Calculated properties

r2SCAN predicts that Gd2GeO5 (P21/c) has a net spin moment of 0.0 Bohr magnetons per atom.
r2SCAN+rVV10 with HSE06 band edges gives Ge on Se's site in Sc2GeSe4 (Fd-3m) a photoluminescence linewidth at 300 K for recombination of a valence-band hole with the defect in charge state -2 of 0.20 eV.
r2SCAN with HSE06 band edges predicts that Mg on Ho's site in PrHo3S6 (P21/m) (site 2e at 0.16 0.25 0.59, in the growth that favours it most) (remark: further charges may be stable) has a formation energy in the +1 charge state with the Fermi level at the valence band maximum of 0.96 eV and a formation energy in the -1 charge state with the Fermi level at the valence band maximum of 1.31 eV.
r2SCAN+rVV10 with HSE06 band edges gives the point defect H_i in ScLiCs2Cl6 (R-3m) a transition level ε(+1/-1) measured from the VBM of 3.85 eV and a transition level ε(+1/-1) measured down from the CBM of 1.56 eV.
r2SCAN with HSE06 band edges predicts that F on O's site in LiC2O2 (C2/m) (site 4i at 0.19 0 0.13) has an unpaired-spin count for q = +1 of 0.00, an unpaired-spin count for q = 0 of 1 and an unpaired-spin count for q = -1 of 0.00.
r2SCAN with HSE06 band edges predicts that the point defect O_i in Al4SiO8 (C2/m) has a transition level ε(+1/0) measured from the VBM of 1.14 eV, a transition level ε(+1/0) measured down from the CBM of 5.50 eV, a transition level ε(0/-2) measured from the VBM of 2.45 eV and a transition level ε(0/-2) measured down from the CBM of 4.18 eV.
r2SCAN predicts that a BeGeN2(010) slab (Pna21) (outermost layer BeGeN2, subsurface BeGeN2) has a theoretical surface bandgap Eg of 3.03 eV.
r2SCAN+rVV10 with HSE06 band edges predicts that the point defect Cs_Sm in SmCsSiS4 (P212121) has a number of unpaired non-4f electrons (q = -1) of 1 and a number of unpaired non-4f electrons (q = -2) of 0.00.